Simulation summary

Task: estimate the PBE+D3(BJ) result for Ru2Cl3Br3 in Pm, no. 6 (under biaxial strain of +0.5% in the (001) plane) (remark: doubtful).
Answer: electronic DOS in a window of about ±0.4 eV centered on the Fermi energy 0.593 states/eV per atom

Q: What does LDA give for Mn2SeTe in P-6m2, no. 187?
A: The ΔE_f is -0.19 eV atom⁻¹.

Task: estimate the PBE result for PbBaH6 in R-3m, no. 166 (pressurized to 8 GPa) (remark: doubtful).
Answer: electronic DOS in a window of about ±0.2 eV centered on the Fermi energy 0.015 states/eV per atom

Task: estimate the PBEsol result for 15R-SiC (uniaxially strained by -0.5% along [0001]).
Answer: directionally averaged hole effective mass (harmonic mean) 0.620 m₀, elastic strain energy 0.426 meV/atom and tension-positive uniaxial stress -2.633 GPa
In the lab, unstrained SiC (α, P63mc) shows a hole mass of 1 m_e (weighted average).